MgLaRhSi$_2$ (magnesium lanthanum rhodium silicide) (I$\bar{4}$m2), (100) surface plane, 8.2-Å-thick slab | r²SCAN | average nearest-neighbor distance 2.563 Å | slab thickness d between the centres of the outermost atoms 6.417 Å | smallest interatomic separation 2.379 Å